DFT results

Ti3VO8 (space group Immm)
functional: SevenNet-l3i5 (machine-learned potential)
E<sub>mix</sub> (ref. VO<sub>2</sub> and TiO<sub>2</sub>, both Pnnm): 2.365 meV atom⁻¹

titanium vanadium oxide TiVO<sub>4</sub> (space group I4<sub>1</sub>md, #109)
functional: GAM
remark: doubtful: it includes the strain energy of another functional's geometry
E<sub>mix</sub> (ref. VO<sub>2</sub> and TiO<sub>2</sub>, both Pnnm): 13.64 meV atom⁻¹